Computed values

- V₃O₄F₂ (Pc): r²SCAN+U shear modulus G 84.0 GPa, modulus of elasticity in tension 218 GPa, Poisson ratio 0.30, crystal density 4.43 g/cm3, modulus of hydrostatic compression 178 GPa, universal elastic anisotropy index 0.93
- ZnY₃S₂ (Immm): r²SCAN shear modulus G 48.1 GPa, modulus of elasticity in tension 120 GPa, Poisson ratio 0.25, crystal density 4.90 g/cm3, modulus of hydrostatic compression 79.8 GPa, universal elastic anisotropy index 1.0
- Ca₂SrN₂ (P3̄m1): r²SCAN shear modulus G 32.3 GPa, modulus of elasticity in tension 84.0 GPa, Poisson ratio 0.30, crystal density 3.52 g/cm3, modulus of hydrostatic compression 67.9 GPa, universal elastic anisotropy index 3.3
- Ni₄Ag₃CaO₁₂ (Im3̄): r²SCAN+U shear modulus G 90.6 GPa, modulus of elasticity in tension 233 GPa, Poisson ratio 0.28, crystal density 6.60 g/cm3, modulus of hydrostatic compression 179 GPa, universal elastic anisotropy index 0.00
- C₁₂H₁₁IO₄ (P1̄): r²SCAN+rVV10 shear modulus G 5.7 GPa, modulus of elasticity in tension 14.7 GPa, Poisson ratio 0.29, crystal density 2.02 g/cm3, modulus of hydrostatic compression 10.8 GPa, universal elastic anisotropy index 7.3
- GaMg₂LaSi (I4mm): r²SCAN shear modulus G 44.0 GPa, modulus of elasticity in tension 107 GPa, Poisson ratio 0.22, crystal density 4.27 g/cm3, modulus of hydrostatic compression 64.0 GPa, universal elastic anisotropy index 0.12
- BaV2P2 (I4/mmm): r²SCAN shear modulus G 43.8 GPa, modulus of elasticity in tension 110 GPa, Poisson ratio 0.25, crystal density 4.95 g/cm3, modulus of hydrostatic compression 73.0 GPa, universal elastic anisotropy index 0.42
- BaIr3Zn2 (P6/mmm): r²SCAN shear modulus G 41.0 GPa, modulus of elasticity in tension 113 GPa, Poisson ratio 0.37, crystal density 12.9 g/cm3, modulus of hydrostatic compression 150 GPa, universal elastic anisotropy index 1.9
- GaYLaSi (Amm2): r²SCAN shear modulus G 47.0 GPa, modulus of elasticity in tension 115 GPa, Poisson ratio 0.22, crystal density 5.41 g/cm3, modulus of hydrostatic compression 68.9 GPa, universal elastic anisotropy index 0.25
- Ca3Zn2Ga (P4/mmm): r²SCAN shear modulus G 27.3 GPa, modulus of elasticity in tension 66.3 GPa, Poisson ratio 0.21, crystal density 3.64 g/cm3, modulus of hydrostatic compression 38.6 GPa, universal elastic anisotropy index 0.86
- aeschynite-type WCrYO₆: r²SCAN+U shear modulus G 99.3 GPa, modulus of elasticity in tension 252 GPa, Poisson ratio 0.27, crystal density 6.78 g/cm3, modulus of hydrostatic compression 180 GPa, universal elastic anisotropy index 0.32
- K₂SnB₂O₆ (R3̄m): r²SCAN shear modulus G 36.4 GPa, modulus of elasticity in tension 95.6 GPa, Poisson ratio 0.31, crystal density 3.80 g/cm3, modulus of hydrostatic compression 66.8 GPa, universal elastic anisotropy index 7.9
- AlAg₃Sr₂ (Cm): r²SCAN shear modulus G 16.7 GPa, modulus of elasticity in tension 44.6 GPa, Poisson ratio 0.33, crystal density 5.74 g/cm3, modulus of hydrostatic compression 44.2 GPa, universal elastic anisotropy index 0.50
- Al₂CuBa (Cmcm): r²SCAN shear modulus G 32.2 GPa, modulus of elasticity in tension 79.4 GPa, Poisson ratio 0.23, crystal density 4.45 g/cm3, modulus of hydrostatic compression 48.8 GPa, universal elastic anisotropy index 0.65
- Y4Sn2Sb (I-42d): r²SCAN shear modulus G 34.6 GPa, modulus of elasticity in tension 88.2 GPa, Poisson ratio 0.28, crystal density 5.96 g/cm3, modulus of hydrostatic compression 65.4 GPa, universal elastic anisotropy index 0.21
- C₈H₁₂CdN₆O₄S₂ (P2₁/c): r²SCAN+rVV10 shear modulus G 8.7 GPa, modulus of elasticity in tension 23.2 GPa, Poisson ratio 0.33, crystal density 1.88 g/cm3, modulus of hydrostatic compression 20.2 GPa, universal elastic anisotropy index 1.9
- AlCu₃La₂Ge₄ (P4̄m2): r²SCAN shear modulus G 49.7 GPa, modulus of elasticity in tension 127 GPa, Poisson ratio 0.28, crystal density 7.02 g/cm3, modulus of hydrostatic compression 96.0 GPa, universal elastic anisotropy index 0.03
- Ag2PtF8 (C2/m): r²SCAN shear modulus G 13.2 GPa, modulus of elasticity in tension 36.0 GPa, Poisson ratio 0.37, crystal density 6.19 g/cm3, modulus of hydrostatic compression 38.8 GPa, universal elastic anisotropy index 5.0
- In₂AgLiSe₄ (I4̄): r²SCAN+rVV10 shear modulus G 13.6 GPa, modulus of elasticity in tension 36.9 GPa, Poisson ratio 0.36, crystal density 5.13 g/cm3, modulus of hydrostatic compression 43.1 GPa, universal elastic anisotropy index 1.1
- Al₄GaZn₃Ca₂ (P4̄m2): r²SCAN shear modulus G 38.9 GPa, modulus of elasticity in tension 97.4 GPa, Poisson ratio 0.25, crystal density 3.90 g/cm3, modulus of hydrostatic compression 65.7 GPa, universal elastic anisotropy index 0.19
- GaZn₂Ir₅B₂ (P4/mbm): r²SCAN shear modulus G 107 GPa, modulus of elasticity in tension 282 GPa, Poisson ratio 0.32, crystal density 15.5 g/cm3, modulus of hydrostatic compression 256 GPa, universal elastic anisotropy index 0.21
- Y5Sn3 (P63/mcm): r²SCAN shear modulus G 48.2 GPa, modulus of elasticity in tension 116 GPa, Poisson ratio 0.21, crystal density 5.80 g/cm3, modulus of hydrostatic compression 64.7 GPa, universal elastic anisotropy index 0.09
- LaCa₂SrSe₄ (P2/m): r²SCAN+rVV10 shear modulus G 35.3 GPa, modulus of elasticity in tension 87.6 GPa, Poisson ratio 0.24, crystal density 4.73 g/cm3, modulus of hydrostatic compression 56.6 GPa, universal elastic anisotropy index 0.96
- NiPt3Al4 (R3): r²SCAN shear modulus G 83.9 GPa, modulus of elasticity in tension 220 GPa, Poisson ratio 0.31, crystal density 11.2 g/cm3, modulus of hydrostatic compression 194 GPa, universal elastic anisotropy index 0.03
- MnAgLa₂Se₅ (Cmcm): r²SCAN shear modulus G 23.6 GPa, modulus of elasticity in tension 63.2 GPa, Poisson ratio 0.34, crystal density 6.34 g/cm3, modulus of hydrostatic compression 66.0 GPa, universal elastic anisotropy index 0.26
- Sr6Mn2RuO12 (C2/m): r²SCAN+U shear modulus G 65.7 GPa, modulus of elasticity in tension 169 GPa, Poisson ratio 0.28, crystal density 5.48 g/cm3, modulus of hydrostatic compression 131 GPa, universal elastic anisotropy index 0.30
- Sn₆Ir₄Zr (I4̄2m): r²SCAN shear modulus G 55.3 GPa, modulus of elasticity in tension 147 GPa, Poisson ratio 0.33, crystal density 11.3 g/cm3, modulus of hydrostatic compression 142 GPa, universal elastic anisotropy index 0.20
- ZnPt₉Co₂ (P4/mmm): r²SCAN shear modulus G 89.3 GPa, modulus of elasticity in tension 238 GPa, Poisson ratio 0.34, crystal density 18.4 g/cm3, modulus of hydrostatic compression 241 GPa, universal elastic anisotropy index 0.32
- Al₇Ag₂CaSr₂ (R3̄m): r²SCAN shear modulus G 40.2 GPa, modulus of elasticity in tension 99.5 GPa, Poisson ratio 0.24, crystal density 4.01 g/cm3, modulus of hydrostatic compression 62.7 GPa, universal elastic anisotropy index 0.04
- Sr2IrSbN (P4/mmm): r²SCAN+rVV10 shear modulus G 31.3 GPa, modulus of elasticity in tension 81.9 GPa, Poisson ratio 0.31, crystal density 6.93 g/cm3, modulus of hydrostatic compression 58.0 GPa, universal elastic anisotropy index 5.0
- C₁₂H₁₁NO₂S (P1̄): r²SCAN+rVV10 shear modulus G 4.5 GPa, modulus of elasticity in tension 11.9 GPa, Poisson ratio 0.31, crystal density 1.39 g/cm3, modulus of hydrostatic compression 8.8 GPa, universal elastic anisotropy index 11
- IrRuBaO₆ (P312): r²SCAN shear modulus G 35.7 GPa, modulus of elasticity in tension 95.4 GPa, Poisson ratio 0.34, crystal density 6.46 g/cm3, modulus of hydrostatic compression 85.5 GPa, universal elastic anisotropy index 1.4